First-principles data

Calculations on hexagonal NbWHSe4 (P-6m2, hexagonal) with DFT (r2SCAN) yield an electron effective mass of 0.67 m₀.
With DFT (r2SCAN), we obtain for tetragonal Li2AgSi2 (I4_1/amd, tetragonal) a heat of formation of -0.2 eV per atom.
Calculations on Na3OBr (Pm-3m) with r2SCAN+rVV10 yield a calculated Kane parameter Ep for the transition across the lowest direct bandgap of 3.46 eV and a calculated optical absorption edge minus bandgap of 0.02 eV.
Calculations on KLiWO4 (P63) with DFT (r2SCAN) yield a volume per atom of 17 Å3/atom.
With rev-vdW-DF2, we obtain for monoclinic InCl3 (C2/m, monoclinic) a net magnetic moment μ of 0.0 μB per atom.
Calculations on tetragonal RbAc2GaSb2O10 (P4/mmm, tetragonal) with hybrid DFT (HSE06) yield a heat of formation of -2.2 eV per atom.
Calculations on triclinic Rb3LuGe3O9 (P1, triclinic) with DFT (r2SCAN) yield a heat of formation of -2.3 eV per atom.
With r2SCAN+rVV10, we obtain for hexagonal LiBePO4 (P6_422, hexagonal) a heat of formation of -2.7 eV per atom.
Calculations on rock-salt NbC (Fm-3m) with DFT (r2SCAN) yield an imaginary part of the interband dielectric function averaged over 800–2500 nm of 14.4, a volume-normalized absorption cross-section of a small spherical particle in water, averaged over λ = 700–1350 nm of 6.5 μm² per μm³ and a volume-normalized absorption cross-section of a small spherical particle in water, averaged over λ = 400–700 nm of 19.4 μm² per μm³.
Calculations on trigonal K2Lu3Zn5Ge5 (P3m1, trigonal) with r2SCAN, from the Fermi surface yield a directionally averaged Drude plasma energy of 2.75 eV.
With DFT (PBEsol), we obtain for tetragonal SrIr2Si2 (I4/mmm, tetragonal) a room-temperature resistivity of 15 μΩ cm.
Calculations on triclinic Na5LiB2P4 (P-1, triclinic) with r2SCAN+rVV10 yield a mean refractive index change per unit pressure of 21.10 10⁻³ per GPa, a maximum stress-optic constant C of 65.66 per TPa, a highest AO figure of merit for longitudinal acoustic waves of 33.62 10⁻¹⁵ s³/kg and a highest value of the Brillouin figure n⁷p²/(ρv) of 2005 10⁻⁹ m² s/kg.
Calculations on tetragonal MgPt2Zn (I4/mmm, tetragonal) with DFT (PBEsol) yield a room-temperature resistivity of 3 μΩ cm.
With r2SCAN+rVV10, we obtain for SnPo (Fm-3m) a net magnetic moment μ of 0.0 μB per atom.
In the lab, PbI2 (P-3m1) shows a band gap of 2.5 eV. With hybrid DFT (HSE06), we obtain for 12R-PbI2 (R-3m) a calculated E_gap of 2.9 eV.
With DFT (r2SCAN), we obtain for tetragonal PdPtZn2 (P4/mmm, tetragonal) a net magnetic moment μ of 0.0 μB per atom.
With HSE06, of the electrons alone, at long wavelengths, we obtain for rhombohedral LuAuO2 (R-3m, rhombohedral) a birefringence Δn of 0.143 and a refractive index (RI) of 2.219.
With r2SCAN+rVV10, we obtain for Cs2Li6SeS3 (Cm) a heat of formation of -1.4 eV per atom.
Calculations on hexagonal Zr5Pb3O (P6_3/mcm, hexagonal) with DFT (r2SCAN) yield a heat of formation of -0.9 eV per atom.
Calculations on cubic RbTaCl6 (F-43m, cubic) with r2SCAN+rVV10 (remark: with a line 85% as strong at 382 cm⁻¹) yield a position of the strongest Raman peak between 120 and 400 cm⁻¹ of 190 1/cm.
With PBEsol, harmonic, we obtain for NaCl-type ThS (element: Th) a DFT-PBEsol per-axis ⟨u²⟩^(1/2) of Th at T = 298 K of 0.073 Å.
Calculations on ZrCoAs (F-43m) (temperature: 300) with DFT (r2SCAN) yield a Γ_4ph/Γ_total of heat-carrying phonons at room temperature (r2SCAN, BTE) of 8 % and a r2SCAN BTE mean free path Λ50 at 50% thermal conductivity accumulation at room temperature of 39.8 nm.
Calculations on cubic NaTiIr2 (Fm-3m, cubic) (element: Ir) with DFT (r2SCAN) yield a mean Ir 4f7/2 core-level shift due to screening of 0.16 eV.
When KNO3 (Pnma) is measured, the cohesive energy is 1804.1 kJ/mol, or 3.7396 eV per atom (298 K). When KNO3 (orthorhombic, Pnma) is measured, the density is 2.11 g/cm³ (298 K). With DFT (r2SCAN), we obtain for KNO3 (P63/mmc) a crystal density of 2.18 g/cc, an E_hull (compound itself excluded from the hull) of 29 meV/atom and a cohesion energy of 3.86 eV per atom.